First-principles data

Be2MgSeS2 (Cc), ε = +2.4% along [001], all other strain components zero by PBEsol -> energy relative to the unstrained cell 3.883 meV/atom, uniaxial stress, positive in tension 2.902 GPa
Zn3Cd4S6Se (R3m), (0001) plane strained biaxially by +1%, remaining dimensions unchanged by r²SCAN -> energy relative to the unstrained cell 2.019 meV/atom, mean in-plane stress, positive in tension 1.357 GPa